Computed values

AM05 gives a Ni3Al4(001) slab [#12] (film thickness 13.5 Å) (remark: doubtful: it includes the strain energy of another functional's geometry) a surface energy σ of 1.77 J/m2.